formula  functional  result
C-doped Al13Ga23N36  VASP (PBE+U)  level above the valence edge 1.157 eV; DLTS peak temperature 558 K; luminescence energy 2.45 eV; radiative electron capture coefficient 0.397 10⁻¹³ cm³/s
Ca impurity in 800-nm-thick Ga21In15N36 with a doping concentration of 4 × 10¹⁷ cm⁻³  VASP (PBE+U)  level above the valence edge 0.4558 eV; log10 of the SRH lifetime -5.56 s; open-circuit voltage 1.49 V
Sr in Ga32In4N36  VASP (PBE+U)  level above the valence edge 0.9031 eV; barrier to hole capture 0.120 eV; log10 of the hole capture coefficient -7.23 cm³/s; radiative electron capture coefficient 0.0645 10⁻¹³ cm³/s